PBEsol run on lithium hexafluoromanganate(IV) (Li₂MnF₆) (#136) finished: calculated band gap = 2.27 eV